First-principles data

amorphous In-Zn mixed oxide with a molar In-to-Zn ratio of 5:1, O atom (bonded to 4 In; 2.52 Å from the defect) at interstitial H (charge -1; as H on metal; nearest metals In at 2.0 Å, In at 2.0 Å, In at 2.7 Å, In at 3.1 Å and In at 3.2 Å)
functional: r2SCAN
remark: such values missed their lab check; a learned potential made the glass; usually not the lowest form at this charge; includes a lasting rearrangement of the glass
¹⁷O quadrupolar coupling constant C_Q: -2.26 MHz
η (EFG): 0.83

amorphous InGaZnO_x (In/Ga/Zn molar ratio 2/1/2), O atom (bonded to 1 In and 2 Zn; to 2 In and 1 Zn without the defect; 3.25 Å from the defect) at an O vacancy holding one H (charge -1; as H on metal; the missing O was bonded to 1 In, 1 Ga and 2 Zn; nearest metals Ga at 1.5 Å, In at 1.9 Å, Zn at 2.2 Å, In at 3.0 Å and In at 3.6 Å)
functional: LAK on r²SCAN geometries
remark: such values missed their lab check; a learned potential made the glass; metals trap two of the electrons, and in HSE06 such forms are almost never as stable as charge +1
¹⁷O quadrupolar coupling constant C_Q: -2.10 MHz

amorphous In-Ga oxide (In:Ga = 3:1), O atom (bonded to 4 In at 2.12 to 2.31 Å), defect-free, quenched sample 4
functional: r2SCAN
remark: such values missed their lab check; a learned potential made the glass
¹⁷O quadrupolar coupling constant C_Q: 2.31 MHz
η (EFG): 0.31

amorphous In-Ga-Zn oxide (In:Ga:Zn = 2:1:1), O atom (bonded to 2 In, 1 Ga and 1 Zn; 3.59 Å from the defect) at an O vacancy holding two H (charge 0; as two H on metals; the missing O was bonded to 3 In and 1 Zn; nearest metals In at 2.0 Å, In at 2.2 Å, In at 2.3 Å, Zn at 3.1 Å and Ga at 3.6 Å)
functional: LAK on r²SCAN geometries
remark: such values missed their lab check; a learned potential made the glass
¹⁷O quadrupolar coupling constant C_Q: -1.14 MHz

Ga2O3 with an amorphous structure, O atom (bonded to 4 Ga; 3.06 Å from the defect) at interstitial H (charge -1; as H on metal; nearest metals Ga at 1.6 Å, Ga at 2.1 Å, Ga at 2.8 Å, Ga at 2.8 Å and Ga at 3.5 Å)
functional: r2SCAN
remark: such values missed their lab check; a learned potential made the glass; usually not the lowest form at this charge
¹⁷O quadrupolar coupling constant C_Q: 2.24 MHz
η (EFG): 0.55

amorphous In-Ga oxide (In:Ga = 1:1), O atom (bonded to 1 In and 2 Ga at 1.82 to 2.12 Å), defect-free, quenched sample 4
functional: LAK on r²SCAN geometries
remark: such values missed their lab check; a learned potential made the glass
¹⁷O quadrupolar coupling constant C_Q: 4.63 MHz

amorphous InGaZnO_x (In/Ga/Zn molar ratio 1/1/4), O atom (bonded to 1 In and 3 Zn at 2.00 to 2.15 Å), defect-free, melt-quenched sample 2
functional: HSE06 on r²SCAN geometries
remark: such values missed their lab check; a learned potential made the glass; the sign means little, as η is near 1
¹⁷O quadrupolar coupling constant C_Q: 2.34 MHz

InGaZnO4 quenched into the amorphous state at 270 K ps⁻¹, O atom (bonded to 3 In and 1 Zn; 3.78 Å from the defect) at interstitial H (charge +1; as a hydroxyl; nearest metals Zn at 2.6 Å, Zn at 2.6 Å, Zn at 2.7 Å, In at 2.9 Å and Ga at 3.1 Å)
functional: HSE06 on r²SCAN geometries
remark: such values missed their lab check; a learned potential made the glass
¹⁷O quadrupolar coupling constant C_Q: -1.99 MHz

amorphous InGaZnO_x (In/Ga/Zn molar ratio 2/2/1), O atom (bonded to 3 In and 1 Ga at 1.86 to 2.41 Å), defect-free, melt-quenched sample 8
functional: LAK on r²SCAN geometries
remark: such values missed their lab check; a learned potential made the glass
¹⁷O quadrupolar coupling constant C_Q: -2.80 MHz

amorphous In-Ga-Zn oxide (In:Ga:Zn = 1:3:2), O atom (bonded to 3 Ga and 1 Zn; 2.89 Å from the defect) at an O vacancy holding two H (charge +2; as one H on metal and a hydroxyl; the missing O was bonded to 1 Ga and 3 Zn; nearest metals Ga at 1.7 Å, Zn at 2.1 Å, Zn at 2.2 Å, Zn at 2.7 Å and Ga at 3.0 Å)
functional: r2SCAN
remark: such values missed their lab check; a learned potential made the glass; includes a lasting rearrangement of the glass; the sign means little, as η is near 1
¹⁷O quadrupolar coupling constant C_Q: -2.82 MHz
η (EFG): 0.95

amorphous In-Ga-Zn oxide (In:Ga:Zn = 4:1:1), O atom (bonded to 2 In, 1 Ga and 1 Zn at 1.98 to 2.15 Å), defect-free, quenched sample 4
functional: r2SCAN
remark: such values missed their lab check; a learned potential made the glass
¹⁷O quadrupolar coupling constant C_Q: -2.81 MHz
η (EFG): 0.62

amorphous InGaZnO_x (In/Ga/Zn molar ratio 5/1/6), O atom (bonded to 1 In and 3 Zn at 1.90 to 2.17 Å), defect-free, melt-quenched sample 4
functional: r²SCAN with semicore states
remark: such values missed their lab check; a learned potential made the glass
¹⁷O quadrupolar coupling constant C_Q: 1.90 MHz

amorphous In-Ga-Zn oxide (In:Ga:Zn = 1:3:6), O atom (bonded to 1 Ga and 3 Zn; 3.90 Å from the defect) at interstitial H (charge +1; as a hydroxyl; nearest metals Ga at 2.4 Å, In at 2.6 Å, In at 2.6 Å, Zn at 2.7 Å and Zn at 2.9 Å)
functional: r2SCAN
remark: such values missed their lab check; a learned potential made the glass
¹⁷O quadrupolar coupling constant C_Q: -1.14 MHz
η (EFG): 0.67

amorphous InGaZnO_x (In/Ga/Zn molar ratio 1/4/1), O atom (neighbours Ga at 1.83 Å (which has 4 O), Ga at 1.89 Å (4 O), Ga at 1.92 Å (4 O); 2.22 Å from the defect) at an O vacancy (charge +2; the missing O was bonded to 3 Ga; nearest metals Ga at 2.0 Å, Ga at 2.1 Å, Ga at 2.2 Å, Ga at 2.9 Å and Ga at 3.5 Å)
functional: r2SCAN
remark: such values missed their lab check; a learned potential made the glass; includes a lasting rearrangement of the glass
¹⁷O quadrupolar coupling constant C_Q: 6.68 MHz
η (EFG): 0.23

amorphous InGaZnO_x (In/Ga/Zn molar ratio 5/1/3), O atom (bonded to 2 In and 2 Zn; 3.07 Å from the defect) at an O vacancy (charge 0; the missing O was bonded to 3 In; nearest metals In at 2.0 Å, Zn at 2.2 Å, In at 2.4 Å, In at 2.5 Å and In at 2.9 Å)
functional: r2SCAN
remark: such values missed their lab check; a learned potential made the glass; the structure isn't a minimum in HSE06; it may ionize in a larger cell
¹⁷O quadrupolar coupling constant C_Q: 2.65 MHz
η (EFG): 0.42

amorphous In-Ga-Zn oxide (In:Ga:Zn = 3:2:1), O atom (bonded to 1 In, 1 Ga and 1 Zn; 2.63 Å from the defect) at an O vacancy holding two H (charge 0; as two H on metals; the missing O was bonded to 2 In, 1 Ga and 1 Zn; nearest metals Zn at 1.9 Å, Ga at 2.1 Å, In at 2.5 Å, In at 3.1 Å and In at 3.6 Å)
functional: HSE06 on r²SCAN geometries
remark: such values missed their lab check; a learned potential made the glass
¹⁷O quadrupolar coupling constant C_Q: 5.74 MHz